DFT results

When NiZnGa in Amm2 is calculated with PBEsol, the elastic-constant Debye temperature T_D is 380.6 K.
When TaWMo4 in Cmmm is calculated with PBEsol, the elastic-constant Debye temperature T_D is 409.1 K.
We ran PBEsol on Cd5MgSSe5 in R3 and found that its elastic-constant Debye temperature T_D is 191.3 K.
We ran PET-OMAD-S (machine-learned potential) on InGa2As3 in Imm2 and found that its elastic-constant Debye temperature T_D is 270.3 K.
When SnGe4Si in Imm2 is calculated with PBEsol, the elastic-constant Debye temperature T_D is 323.8 K.
We ran MACE-MPA-0 (machine-learned potential) on Sr2ZnAsSb in P21/m and found that its elastic-constant Debye temperature T_D is 194.3 K.
When Cu2MnSiSe4 in Fmm2 is calculated with SevenNet-0 (machine-learned potential), the elastic-constant Debye temperature T_D is 213.1 K.
When Na3Sr3P2Sb in P-62m is calculated with PBEsol, the elastic-constant Debye temperature T_D is 308.6 K.